- monoclinic HfO$_2$, Ba-on-Hf substitution complexed with a Sn-on-Hf substitution, charge -1, spin 1/2, about C1 symmetry, nucleus: O with 3 Hf at 2.05 to 2.11 Å, 2.61 Å from the atom with the most spin: HSE ¹⁷O hyperfine coupling (A$_{xx}$ + A$_{yy}$ + A$_{zz}$)/3 -7.96 MHz, anisotropic ¹⁷O hyperfine coupling constant b (A∥ = a + 2b) -4.65 MHz, ¹⁷O quadrupolar coupling constant C$_Q$ -0.73 MHz, asymmetry parameter η 0.55, ∫(ρ↑ − ρ↓) dV over the atom's Voronoi cell 0.026 electrons, integrated s spin density inside the atomic PAW sphere 0.001 electrons
- α-Al$_2$O$_3$ [R$\bar{3}$c, no. 167], C-on-Al substitution complexed with a Ge-on-Al substitution, charge -1, spin 1/2, about C3 symmetry, nucleus: O with 4 Al at 1.89 to 2.00 Å, 2.67 Å from the atom with the most spin, mean of 3 alike: r2SCAN on HSE06 geometries (remark: this charge is never the stable one; in a test radical the isotropic part was over 25% off the all-electron value) ¹⁷O hyperfine coupling (A$_{xx}$ + A$_{yy}$ + A$_{zz}$)/3 -38.8 MHz, anisotropic ¹⁷O hyperfine coupling constant b (A∥ = a + 2b) -6.71 MHz